Simulation summary

formula  symmetry  method  result
Ta3H2  C2/m  r2SCAN meta-GGA  ρλ along the worst axis 13.8 ×10⁻¹⁶ Ω m²
PdSn3  Cmce  r2SCAN meta-GGA  ρλ along the worst axis 20.5 ×10⁻¹⁶ Ω m²
Ba2CuAsP  Pmmn  r2SCAN+rVV10  ρλ along the worst axis 160 ×10⁻¹⁶ Ω m²
Hf3Zr2Rh3  Immm  r2SCAN meta-GGA  ρλ along the worst axis 31.3 ×10⁻¹⁶ Ω m²
Hf4GaC2As  P-6m2  r2SCAN meta-GGA  ρλ along the worst axis 51.8 ×10⁻¹⁶ Ω m²
La2RuZn2  C2/m  r2SCAN meta-GGA  ρλ along the worst axis 30.6 ×10⁻¹⁶ Ω m²
YMgZn2Ga2  P-3m1  r2SCAN meta-GGA  ρλ along the worst axis 17.5 ×10⁻¹⁶ Ω m²
CrPdP  P-62m  r2SCAN meta-GGA  ρλ along the worst axis 49.6 ×10⁻¹⁶ Ω m²; charge-current spin polarization P_j 13 %
ScRhZn  Cmcm  r2SCAN meta-GGA  ρλ along the worst axis 17.1 ×10⁻¹⁶ Ω m²
YFeAl4  Pmma  r2SCAN meta-GGA  ρλ along the worst axis 46.9 ×10⁻¹⁶ Ω m²
TiAg4  I4/m  r2SCAN meta-GGA  ρλ along the worst axis 62.5 ×10⁻¹⁶ Ω m²
Nb2AuSn  P4/mmm  r2SCAN meta-GGA  ρλ along the worst axis 20.8 ×10⁻¹⁶ Ω m²